DFT results

Calculations on Mg2GeO4 in No. 139 with DFT (LDA) yield a lowest optical phonon at the zone centre (negative if imaginary) of -219.9 cm⁻¹.
Calculations on Ba2ZnF6 in No. 139 with DFT-PBEsol yield a formation energy of -3.4 eV per atom.
Calculations on SbCl5 in No. 194 with rev-vdW-DF2 yield a formation energy of -0.8 eV per atom.
Calculations on La5P4Sb in No. 12 ((001) in-plane biaxial strain of +1%, no out-of-plane cell relaxation) with DFT-PBEsol yield an energy relative to the unstrained cell of 2.902 meV/atom and a mean in-plane stress, positive in tension of 1.699 GPa.
Calculations on TiAgGa in No. 194 with DFT-r2SCAN yield an elastic constant C33 of 173.1 GPa, an elastic constant C44 of 47.07 GPa, a Poisson's ratio (Hill average) of 0.303, a longitudinal speed of sound in a polycrystal of 5.083 km/s, a transverse speed of sound in a polycrystal of 2.703 km/s and an elastic Debye temperature of 354.5 K.
Calculations on C4H10O in No. 1 (6 GPa) with HSE06+D3(BJ) yield a calculated band gap of 8.2 eV.
Calculations on CrAsS4 in No. 12 (relaxed from C2) with TASK yield a magnetic moment of 0.5 μB per atom.
With DFT-PBEsol, we obtain for AgZn5 in No. 65 a density of states within about 0.2 eV of the Fermi level of 0.288 states/eV per atom.
Calculations on TiAl2 in No. 141 (15 GPa) with LAK yield a calculated band gap of 0.0 eV.
With DFT-HSE06, we obtain for Nb3Mo13 in No. 38 ((001)-plane biaxial strain: -1.6%) a calculated band gap of 0.0 eV.
With r2SCAN+D3(BJ), we obtain for HfZrTaSe6 in Cm a density of 7.081 g/cm³, a mean distance to the nearest neighbour of 2.625 Å, a lattice constant a of 13.97 Å, a lattice constant b of 3.658 Å, a lattice constant c of 8.882 Å and a β of the conventional cell of 107.2 °.
Calculations on Tl2NbSCl5 in No. 107 with PET-MAD-S 1.6 (machine-learned potential) yield a formation energy of -1.3 eV per atom.
With DFT-r2SCAN, we obtain for Sc2TiVO6 in No. 146 (remark: not the ground state) a hole mass (harmonic mean over directions) of 3.659 m_e and a largest spin moment on one atom of 2.098 μB.
With HISS, we obtain for ScAuS2 in R-3m a calculated smallest direct gap of 2.713 eV.
Calculations on D022 TaPd3 with DFT-r2SCAN yield a bulk modulus of 231 GPa.
With DFT-PBEsol, we obtain for BaOsFeO6 in No. 162 a lattice constant a of 5.150 Å, a lattice constant c of 11.16 Å, a density of 6.210 g/cm³ and a mean distance to the nearest neighbour of 1.976 Å.